Calculated properties

Calculations on the (100) surface of Sr11P6O2 (space group P-4m2) with r2SCAN meta-GGA (remark: may be polar) yield a surface formation energy of 0.8 J/m2.

With r2SCAN meta-GGA, we obtain for a ZnAl2S4(100) slab (space group Fd-3m) a surface formation energy of 0.7 J/m2.

With r2SCAN meta-GGA, we obtain for a cubic KNbO3(210) slab a surface formation energy of 1.0 J/m2.

With r2SCAN+rVV10, we obtain for a Be2GeTe4(213) slab (space group I-4) a surface formation energy of 0.6 J/m2.

Calculations on a Sc7Ta8N16(10-12) slab (space group P-3m1) with r2SCAN meta-GGA yield a surface formation energy of 2.4 J/m2.

With r2SCAN meta-GGA, we obtain for an Y3Ni2RhAs3(111) slab (space group Cmcm) (non-spin-polarized) a surface formation energy of 1.4 J/m2.

With r2SCAN meta-GGA, we obtain for a Li4Zn3S5(11-23) slab (space group R3m) a surface formation energy of 0.6 J/m2.

With r2SCAN meta-GGA, we obtain for a Nb2V2N5(310) slab (space group I4_1/a) a surface formation energy of 1.4 J/m2.